DFT results

Q: What does r2SCAN give for ordered Sr0.5Ca0.5Cu in Fm-3m?
A: The formation enthalpy is 0.07 eV per atom.

Task: estimate the LDA result for CaPdO3 in P6322 (remark: doubtful: it includes the strain energy of another functional's geometry).
Answer: formation enthalpy -1.79 eV per atom